crystal  case  theory  remark  result
EtCpH adsorbed on Ni/Si-terminated NiSi(111)  EtCpH: 1-ethylcyclopentadiene  rev-vdW-DF2  this method missed its lab check  chemisorption or physisorption energy (negative if bound) -2.06 eV; reaction energy of formation from gaseous CH4 and gaseous H2 5.04 eV
CH3NCCH2 on Ru(10-11)  -  optB88-vdW//rev-vdW-DF2  the same calculation in rev-vdW-DF2 missed its lab check  chemisorption or physisorption energy (negative if bound) -3.41 eV; formation energy relative to CH4(g), NH3(g) and H2(g) 1.62 eV
MeOH adsorbed on hydroxylated anatase TiO2(001), with 4.7 terminal OH per nm²  not dissociated, surface concentration 0.78E14 cm-2  RPBE-D3//r²SCAN+rVV10  not checked against measurements; the real surface's reconstruction is left out  E_slab+ads − E_slab − E_ads,free -0.76 eV
BuNH2 adsorbed on α-cristobalite SiO2(101) with 4.9 single silanols per nm²  coverage 0.61 per nm², intact  ωB97M-V//r²SCAN+rVV10  the same calculation in r2SCAN+rVV10 missed its lab check  E_slab+ads − E_slab − E_ads,free -0.97 eV
TiCp2Me2 adsorbed on bare Cu(111)  not dissociated, surface concentration 1.14E14 cm-2  vdW-DF2  the same calculation in r2SCAN+rVV10 missed its lab check  E_slab+ads − E_slab − E_ads,free -0.57 eV
2,2,6,6-tetramethyl-3,5-heptanedione (enol) adsorbed on Si(100)-(2×1), with one OH and one H on each dimer, and every OH on the same side of the row  not dissociated, surface concentration 0.42E14 cm-2  rev-vdW-DF2//r²SCAN+rVV10  not checked against measurements  E_slab+ads − E_slab − E_ads,free -0.79 eV
atomic Cl adsorbed on chlorinated α-Al2O3(0001), with 5.1 terminal Cl and 5.1 bridging OH per nm²  coverage 0.73 per nm²  HSE06-D3//r²SCAN+rVV10  not checked against measurements  E_slab+ads − E_slab − E_ads,free -0.72 eV; adsorption energy per half Cl2 molecule consumed, free Cl2 as reference 0.59 eV
acetylacetone (enol) adsorbed on fluorinated monoclinic HfO2(-111), with 18.3 F per nm²  not dissociated, surface concentration 0.76E14 cm-2  r²SCAN+rVV10  not checked against measurements; the surface is metastable, as it has a lower form; a bond of the surface opens  E_slab+ads − E_slab − E_ads,free -1.54 eV